Computed values

formula  space group  system  method  result
hafnium nitride (Hf8N5)  P-4m2  -  r²SCAN  density of electronic states g(E) within roughly 0.4 eV on either side of the Fermi level 0.432 states/eV per atom
Cr2I5Cl  -  free-standing 2D crystal  WC  maximum spin magnetic moment on a single atom 2.800 μB
indium gallium selenide (InGaSe2)  P-6m2  V_Se⁰ (next to 3 Ga), 32-site supercell  PBE+D3(BJ)  mean outward NN displacement Δr around the defect -0.115 angstrom; maximum atomic displacement in the host lattice 0.425 angstrom
Sc2SeTe2  R-3m  free-standing 2D crystal, 1-layer-thick film  PBE+D2  VBM depth below vacuum 5.08 eV